Calculated properties

tetragonal ordered Sr0.8Ca0.2Te (I4/mmm, #139), (110) facet, d_slab = 9.8 Å by N12 (remark: doubtful: it includes the strain energy of another functional's geometry) → specific surface energy 0.3 J m-2